Calculated properties

Within r²SCAN, an O atom (bonded to 1 In, 1 Ga and 1 Zn at 1.84 to 2.02 Å) in low-density amorphous InGaZnO4 (5.24 g/cm³) (defect-free quenched configuration #8) (remark: such values missed their lab check; a learned potential made the glass) is found to have a quadrupole coupling C_Q of ¹⁷O of 5.25 MHz and a field-gradient asymmetry η of 0.14.

Within HSE06 on r2SCAN geometries, an O atom (bonded to 3 In and 1 Zn; to 2 In and 2 Zn without the defect; 2.97 Å from the defect) at an O vacancy (charge 0; the missing O was bonded to 1 In, 1 Ga and 2 Zn; nearest metals Ga at 1.7 Å, Zn at 1.7 Å, In at 1.8 Å, Zn at 2.3 Å and In at 3.4 Å) in amorphous In-Ga-Zn oxide (In:Ga:Zn = 1:1:2) (remark: such values missed their lab check; a learned potential made the glass) is found to have a quadrupole coupling C_Q of ¹⁷O of 2.61 MHz.

Within HSE06 on r2SCAN geometries, an O atom (of a hydroxyl; neighbours In at 2.18 Å (which has 6 O), In at 2.20 Å (5 O), Zn at 2.33 Å (5 O); H at 0.983 Å; 0.98 Å from the defect) at interstitial H (charge +1; as a hydroxyl; nearest metals In at 2.5 Å, In at 2.7 Å, Zn at 2.8 Å, In at 2.9 Å and In at 3.0 Å) in a-InGaZnO (In:Ga:Zn = 5:1:3) (remark: such values missed their lab check; a learned potential made the glass) is found to have a quadrupole coupling C_Q of ¹⁷O of -5.04 MHz and a field-gradient asymmetry η of 0.78.

An O atom (bonded to 2 In and 1 Ga at 1.92 to 2.24 Å) in amorphous indium gallium oxide with an atomic In:Ga ratio of 3:1 (defect-free quenched configuration #3) was studied in LAK on r2SCAN geometries (remark: such values missed their lab check; a learned potential made the glass), where its quadrupole coupling C_Q of ¹⁷O equals 2.60 MHz.

Within LAK on r2SCAN geometries, an O atom (bonded to 1 In, 1 Ga and 1 Zn; 3.92 Å from the defect) at an O vacancy holding one H (charge +1; as H on metal; the missing O was bonded to 3 In and 1 Zn; nearest metals Zn at 2.0 Å, In at 2.2 Å, In at 2.5 Å, In at 2.5 Å and In at 3.6 Å) in a-InGaZnO (In:Ga:Zn = 3:1:2) (remark: such values missed their lab check; a learned potential made the glass) is found to have a quadrupole coupling C_Q of ¹⁷O of 5.07 MHz.

Within r²SCAN, an O atom (bonded to 4 In at 2.12 to 2.46 Å) in amorphous In-Ga-Zn oxide (In:Ga:Zn = 4:2:3) (defect-free, quenched sample 2) (remark: such values missed their lab check; a learned potential made the glass) is found to have a quadrupole coupling C_Q of ¹⁷O of 5.32 MHz and a field-gradient asymmetry η of 0.10.

Within HSE06 on r2SCAN geometries, an O atom (bonded to 2 In and 2 Zn; to 2 In and 1 Zn without the defect; 2.11 Å from the defect) at an O vacancy holding one H (charge -1; as H on metal; the missing O was bonded to 2 In and 1 Zn; nearest metals In at 1.9 Å, Zn at 2.1 Å, In at 2.2 Å, In at 3.2 Å and Zn at 3.6 Å) in amorphous indium zinc oxide with an atomic In:Zn ratio of 1:1 (remark: such values missed their lab check; a learned potential made the glass; the structure isn't a minimum in HSE06; it may ionize in a larger cell; metals trap two of the electrons, and in HSE06 such forms are almost never as stable as charge +1) is found to have a quadrupole coupling C_Q of ¹⁷O of -1.94 MHz.

Within LAK on r2SCAN geometries, an O atom (bonded to 2 In and 2 Zn; 2.31 Å from the defect) at an O vacancy (charge +2; the missing O was bonded to 3 In and 1 Zn; nearest metals Zn at 2.3 Å, In at 2.3 Å, In at 2.4 Å, In at 2.7 Å and Zn at 3.1 Å) in a-InGaZnO (In:Ga:Zn = 10:1:1) (remark: such values missed their lab check; a learned potential made the glass) is found to have a quadrupole coupling C_Q of ¹⁷O of 0.94 MHz.

Within LAK on r2SCAN geometries, an O atom (bonded to 3 In and 1 Zn at 2.02 to 2.28 Å) in a-InGaZnO (In:Ga:Zn = 2:2:1) (defect-free quenched configuration #7) (remark: such values missed their lab check; a learned potential made the glass) is found to have a quadrupole coupling C_Q of ¹⁷O of -1.91 MHz.

Within HSE06 on r2SCAN geometries, an O atom (bonded to 3 Ga; 2.32 Å from the defect) at interstitial H (charge +1; as a hydroxyl; nearest metals Ga at 2.3 Å, Ga at 2.4 Å, Ga at 2.5 Å, Ga at 2.7 Å and Ga at 3.1 Å) in amorphous Ga2O3 (a-Ga2O3) (remark: such values missed their lab check; a learned potential made the glass) is found to have a quadrupole coupling C_Q of ¹⁷O of 5.58 MHz.

Within LAK on r2SCAN geometries, an O atom (bonded to 3 Zn; to 4 Zn without the defect; 2.75 Å from the defect) at an O vacancy (charge +2; the missing O was bonded to 1 In, 1 Ga and 2 Zn; nearest metals Ga at 2.0 Å, Zn at 2.1 Å, Zn at 2.6 Å, In at 2.7 Å and Zn at 3.2 Å) in a-InGaZnO (In:Ga:Zn = 1:1:4) (remark: such values missed their lab check; a learned potential made the glass; includes a lasting rearrangement of the glass) is found to have a quadrupole coupling C_Q of ¹⁷O of 1.96 MHz.

Within r²SCAN, an O atom (bonded to 1 In and 2 Ga; 2.92 Å from the defect) at an O vacancy (charge 0; the missing O was bonded to 3 Ga; nearest metals Ga at 1.5 Å, Ga at 1.6 Å, Ga at 2.3 Å, In at 3.1 Å and Ga at 3.4 Å) in amorphous indium gallium oxide with an atomic In:Ga ratio of 1:5 (remark: such values missed their lab check; a learned potential made the glass; the sign means little, as η is near 1) is found to have a quadrupole coupling C_Q of ¹⁷O of 5.43 MHz and a field-gradient asymmetry η of 0.92.

An O atom (bonded to 2 In and 1 Ga; 2.76 Å from the defect) at an O vacancy (charge 0; the missing O was bonded to 1 In, 1 Ga and 1 Zn; nearest metals Ga at 1.6 Å, Zn at 1.8 Å, In at 2.0 Å, Zn at 3.4 Å and Ga at 3.5 Å) in a-InGaZnO (In:Ga:Zn = 1:2:1) was studied in HSE06 on r2SCAN geometries (remark: such values missed their lab check; a learned potential made the glass), where its quadrupole coupling C_Q of ¹⁷O equals -3.63 MHz.

An O atom (bonded to 2 In and 2 Zn at 1.94 to 2.20 Å) in a-InGaZnO (In:Ga:Zn = 5:1:6) (defect-free quenched configuration #2) was studied in r2SCAN with semicore states (remark: such values missed their lab check; a learned potential made the glass), where its quadrupole coupling C_Q of ¹⁷O equals -1.30 MHz.

Within HSE06 on r2SCAN geometries, an O atom (bonded to 2 Ga and 1 Zn at 1.84 to 2.03 Å) in amorphous Ga-Zn oxide (Ga:Zn = 2:1) (defect-free, quenched sample 1) (remark: such values missed their lab check; a learned potential made the glass) is found to have a quadrupole coupling C_Q of ¹⁷O of 5.61 MHz.

An O atom (bonded to 4 In; 2.65 Å from the defect) at an O vacancy holding two H (charge +2; as one H on metal and a hydroxyl; the missing O was bonded to 1 In and 3 Zn; nearest metals In at 2.0 Å, Zn at 2.1 Å, Zn at 2.3 Å, Zn at 2.8 Å and Zn at 3.1 Å) in amorphous In-Ga-Zn oxide (In:Ga:Zn = 3:1:1) was studied in HSE06 on r2SCAN geometries (remark: such values missed their lab check; a learned potential made the glass), where its quadrupole coupling C_Q of ¹⁷O equals 3.67 MHz.

An O atom (bonded to 1 In, 1 Ga and 1 Zn; 3.24 Å from the defect) at an O vacancy (charge +2; the missing O was bonded to 4 In; nearest metals In at 2.4 Å, In at 2.6 Å, In at 2.6 Å, In at 2.7 Å and Ga at 3.8 Å) in amorphous In-Ga-Zn oxide (In:Ga:Zn = 3:2:1) was studied in r²SCAN (remark: such values missed their lab check; a learned potential made the glass), where its quadrupole coupling C_Q of ¹⁷O equals 4.08 MHz and its field-gradient asymmetry η equals 0.74.

Within HSE06 on r2SCAN geometries, an O atom (bonded to 3 In and 1 Zn; 3.26 Å from the defect) at an O vacancy holding one H (charge +1; as H on metal; the missing O was bonded to 4 In; nearest metals In at 2.1 Å, In at 2.2 Å, In at 2.6 Å, In at 3.0 Å and In at 3.5 Å) in amorphous indium zinc oxide with an atomic In:Zn ratio of 2:1 (remark: such values missed their lab check; a learned potential made the glass; the sign means little, as η is near 1) is found to have a quadrupole coupling C_Q of ¹⁷O of 3.50 MHz.

An O atom (bonded to 3 In at 2.03 to 2.13 Å) in a-InGaZnO (In:Ga:Zn = 4:1:1) (defect-free quenched configuration #1) was studied in r2SCAN with semicore states (remark: such values missed their lab check; a learned potential made the glass), where its quadrupole coupling C_Q of ¹⁷O equals 4.46 MHz.

Within r²SCAN, an O atom (bonded to 1 In and 3 Zn; 2.96 Å from the defect) at an O vacancy (charge +2; the missing O was bonded to 1 In and 3 Zn; nearest metals Zn at 1.7 Å, In at 2.0 Å, Zn at 2.6 Å, Zn at 3.1 Å and Zn at 3.2 Å) in amorphous indium zinc oxide with an atomic In:Zn ratio of 1:3 (remark: such values missed their lab check; a learned potential made the glass) is found to have a quadrupole coupling C_Q of ¹⁷O of 2.93 MHz and a field-gradient asymmetry η of 0.61.

An O atom (bonded to 1 In, 1 Ga and 2 Zn; 2.99 Å from the defect) at an O vacancy (charge 0; the missing O was bonded to 1 In, 2 Ga and 1 Zn; nearest metals Ga at 1.7 Å, Ga at 1.7 Å, Zn at 1.8 Å, In at 2.7 Å and Ga at 3.2 Å) in amorphous In-Ga-Zn oxide (In:Ga:Zn = 1:3:6) was studied in HSE06 on r2SCAN geometries (remark: such values missed their lab check; a learned potential made the glass), where its quadrupole coupling C_Q of ¹⁷O equals 1.35 MHz.

An O atom (bonded to 3 In and 1 Ga; 2.64 Å from the defect) at an O vacancy holding one H (charge -1; as H on metal; the missing O was bonded to 1 In and 2 Ga; nearest metals Ga at 1.8 Å, In at 2.1 Å, Ga at 2.7 Å, In at 3.2 Å and Zn at 3.3 Å) in a-InGaZnO (In:Ga:Zn = 2:1:1) was studied in HSE06 on r2SCAN geometries (remark: such values missed their lab check; a learned potential made the glass; it may ionize in a larger cell; metals trap two of the electrons, and in HSE06 such forms are almost never as stable as charge +1; includes a lasting rearrangement of the glass), where its quadrupole coupling C_Q of ¹⁷O equals -2.23 MHz.

An O atom (bonded to 3 In and 1 Zn at 2.00 to 2.19 Å) in a-InGaZnO (In:Ga:Zn = 2:1:3) (defect-free quenched configuration #1) was studied in HSE06 on r2SCAN geometries (remark: such values missed their lab check; a learned potential made the glass), where its quadrupole coupling C_Q of ¹⁷O equals 1.98 MHz.